Computed values

When ordered TiTe0.75Se0.25 [C2, No. 5] (on the lattice of Hf4Te3Se) is calculated with DFT-PBEsol, the computed energy gap is 0.0 eV.

When Cu1 Ni1 W2 [P4/mmm, No. 123] is calculated with AM05, the computed energy gap is 0.0 eV.

We ran PBEsol+SOC on Y3LuB4 [Cm] and found that its computed energy gap is 0.0 eV.

We ran DD-RSH-CAM on Ti3Pt3Ge2Si [P3m1] and found that its computed energy gap is 1.4 eV.

When P1 Ru1 Sc1 [P-62m, No. 189] is calculated with DFT-HSE06, the computed energy gap is 0.0 eV.

We ran HSEsol on Cs1 K2 O8 P2 Sc1 [P-3m1, No. 164] (+2.4% uniaxial strain along [11-20], other dimensions held) and found that its computed energy gap is 6.0 eV.

When Be1 Cd2 O3 [Imm2, No. 44] is calculated with DD-RSH-CAM, the computed energy gap is 2.8 eV.

When C3 Si2 Ti1 [P3m1, No. 156] (at 15 GPa) is calculated with DFT-HSE06, the computed energy gap is 2.0 eV.

When SrScAgS3 [Cmcm] (on the lattice of SrScAgSe3) is calculated with BLYP, the computed energy gap is 1.6 eV.

We ran optPBE-vdW on Ag1 Bi3 S6 [P-1, No. 2] (+0.8% uniaxial strain along [010]) and found that its computed energy gap is 0.0 eV.

When F6 K1 Ta1 [R-3, No. 148] is calculated with DFT-HSE06, the computed energy gap is 8.7 eV.

We ran DFT-r2SCAN on Bi2 Mg1 Sn2 [Cmc21, No. 36] (remark: doubtful: it relaxed to a cell whose proportions differ from the given one's by over 8%) and found that its computed energy gap is 0.0 eV.